Computed values

Crystal	Space group	Method	Result
cubic Fe2RhRu	Fm-3m	DFT-r2SCAN	atomic volume 13.4 Å³/atom
cubic KO6RbU2	Fm-3m	DFT-r2SCAN	density 7.18 g/cm3; energy relative to competing phases 1 meV/atom; cohesive energy of the solid 6.15 eV per atom